Computed values

## Si(100) (2×1) surface with two H per dimer, one on each dimer atom, reaction Si-H* + MoCl5 → Si-Cl* + MoHCl4 (ligand's swap with surface hydrogen), 1.18 nm² slab cell
HSE06-D3(BJ)//r2SCAN+rVV10 with a CCSD(T) cluster correction results
remark: not checked against measurements
adsorption energy before reaction (negative if bound): -0.96 eV
reaction energy (from the separated reactants to the separated products): -0.39 eV
reaction energy (from the separated reactants to the adsorbed products, before desorption): -0.94 eV
desorption energy of the gaseous product: 0.56 eV

## amorphous-phase InGaZnO4, reaction In-O + H2O → In-OH + H-O of one molecule with one In-O bond, one In–O bond (2.13 Å, chosen for a low saddle-point energy), In under attack 5-fold coordinated by O, leaving O shared by 1 Ga and 2 In at 94° and 120° to the bond
rev-vdW-DF2 on r2SCAN+rVV10 geometries results
remark: barely checked against measurements; a learned potential made the glass; probably about 0.2 eV too low, to judge by coupled cluster on molecules; the search is unsure in glasses with a metal; the attacked bond doesn't fully break
transition-state energy (relative to the free gas and the empty glass): 0.33 eV